{"compound": "LiO₆TaY₂", "space_group": "R3", "method": "DFT-r2SCAN", "cohesive energy with spin-orbit coupling [eV/atom]": 6.81}
{"compound": "H₁₃Mg₄NaOs₂", "space_group": "P6₃/mmc", "method": "DFT-r2SCAN", "cohesive energy with spin-orbit coupling [eV/atom]": 3.08}
{"compound": "aluminium tantalate", "space_group": "I4₁/a", "method": "DFT-r2SCAN", "cohesive energy with spin-orbit coupling [eV/atom]": 6.89}
{"compound": "HfV₄W", "space_group": "F-43m", "method": "DFT-r2SCAN", "cohesive energy with spin-orbit coupling [eV/atom]": 5.39}
{"compound": "HfP₂S₈", "space_group": "P-4n2", "method": "r²SCAN+rVV10", "cohesive energy with spin-orbit coupling [eV/atom]": 4.09}
{"compound": "Hf₃Nb₈Zr", "space_group": "R3m", "method": "DFT-r2SCAN", "cohesive energy with spin-orbit coupling [eV/atom]": 6.15}
{"compound": "Hf₃Sc₅", "space_group": "Pmm2", "method": "DFT-r2SCAN", "cohesive energy with spin-orbit coupling [eV/atom]": 4.75}
{"compound": "La₂MgO₆Pt", "space_group": "R-3", "method": "DFT-r2SCAN", "cohesive energy with spin-orbit coupling [eV/atom]": 5.91}
{"compound": "Ca₂CuIrO₆", "space_group": "C2/m", "method": "DFT-r2SCAN", "cohesive energy with spin-orbit coupling [eV/atom]": 4.96}
{"compound": "Hf₂LaNi₉", "space_group": "R-3m", "method": "DFT-r2SCAN", "cohesive energy with spin-orbit coupling [eV/atom]": 5.12}
{"compound": "CaN₂OW", "space_group": "P1", "method": "DFT-r2SCAN", "cohesive energy with spin-orbit coupling [eV/atom]": 6.00}
{"compound": "IrLiMnO₆", "space_group": "C2", "method": "DFT-r2SCAN", "cohesive energy with spin-orbit coupling [eV/atom]": 4.42}
{"compound": "Cl₂F₂Ta", "space_group": "Immm", "method": "r²SCAN+rVV10", "cohesive energy with spin-orbit coupling [eV/atom]": 4.95}
{"compound": "tetracarbonyldichloroosmium(II)", "space_group": "C2/c", "method": "r²SCAN+rVV10", "cohesive energy with spin-orbit coupling [eV/atom]": 5.65}
{"compound": "rubidium lanthanum tantalate", "space_group": "P4/mmm", "method": "DFT-r2SCAN", "cohesive energy with spin-orbit coupling [eV/atom]": 6.79}
{"compound": "HfNa₃S₈Y₃", "space_group": "R-3m", "method": "DFT-r2SCAN", "cohesive energy with spin-orbit coupling [eV/atom]": 5.07}
{"compound": "Ca2Ni3Ir", "space_group": "R-3m", "method": "DFT-r2SCAN", "cohesive energy with spin-orbit coupling [eV/atom]": 4.32}
{"compound": "O₁₂P₃TaZr", "space_group": "R3c", "method": "DFT-r2SCAN", "cohesive energy with spin-orbit coupling [eV/atom]": 6.22}
{"compound": "Cl₆CuKOs", "space_group": "C2", "method": "r²SCAN+rVV10", "cohesive energy with spin-orbit coupling [eV/atom]": 3.37}
{"compound": "H₄K₂O₆Os", "space_group": "I4/mmm", "method": "DFT-r2SCAN", "cohesive energy with spin-orbit coupling [eV/atom]": 3.85}
{"compound": "C₁₀H₂₂PPt", "space_group": "P-1", "method": "r²SCAN+rVV10", "cohesive energy with spin-orbit coupling [eV/atom]": 4.19}
{"compound": "Ni₂PtRb₂S₄", "space_group": "Fmmm", "method": "DFT-r2SCAN", "cohesive energy with spin-orbit coupling [eV/atom]": 3.91}
{"compound": "CuF₆Os", "space_group": "R-3", "method": "DFT-r2SCAN", "cohesive energy with spin-orbit coupling [eV/atom]": 4.00}
{"compound": "Cl₂F₆K₃Ta", "space_group": "P-3m1", "method": "DFT-r2SCAN", "cohesive energy with spin-orbit coupling [eV/atom]": 4.54}
{"compound": "Li₆O₆Os", "space_group": "R-3", "method": "DFT-r2SCAN", "cohesive energy with spin-orbit coupling [eV/atom]": 4.52}
{"compound": "hafnium(IV) fluoride", "space_group": "I4₁/amd", "observed": "HfF4 (C2/c): cohesive energy = 5.97 eV per atom (heats of formation)", "method": "DFT-r2SCAN", "cohesive energy with spin-orbit coupling [eV/atom]": 5.93}
{"compound": "C₆H₁₈O₆OsP₃S₆", "space_group": "C2/c", "method": "r²SCAN+rVV10", "cohesive energy with spin-orbit coupling [eV/atom]": 4.07}
{"compound": "potassium hexachlorohafnate(IV)", "space_group": "P2₁/c", "method": "r²SCAN+rVV10", "cohesive energy with spin-orbit coupling [eV/atom]": 4.08}
{"compound": "C₁₅H₁₄N₂O₅W", "space_group": "P2₁", "method": "r²SCAN+rVV10", "cohesive energy with spin-orbit coupling [eV/atom]": 5.13}
{"compound": "HfLi₄O₆Ru", "space_group": "C2", "method": "DFT-r2SCAN", "cohesive energy with spin-orbit coupling [eV/atom]": 5.29}
{"compound": "Na3HfF8", "space_group": "Cmcm", "method": "DFT-r2SCAN", "cohesive energy with spin-orbit coupling [eV/atom]": 4.56}
{"compound": "F₂LiO₂Os", "space_group": "P2₁/c", "method": "DFT-r2SCAN", "cohesive energy with spin-orbit coupling [eV/atom]": 4.80}